Formula & Space group & System & Theory & Remark & Result & lab value \\
\hline
3C-aluminium nitride & - & substitutional Mg impurity at the Al site (Mg_Al) & DD-RSH-CAM & further charges may be stable & (0/−) thermodynamic transition level above the valence band edge 1.58 eV; (0/−) thermodynamic transition level below the conduction band edge 3.98 eV & AlN (phase not stated): defect level above the valence band 0.5 eV (for Mg, 10 K, acceptor, approximate, photoluminescence); AlN (wurtzite, P63mc): defect level above the valence band 0.51 eV (for Mg, acceptor) \\
Zn2TiO4 & P4322 & Al on Zn's site, site 4a at 0 0.24 0 & HSE06 & further charges may be stable & (+/0) thermodynamic transition level above the valence band edge 3.63 eV; (+/0) thermodynamic transition level below the conduction band edge 0.53 eV & - \\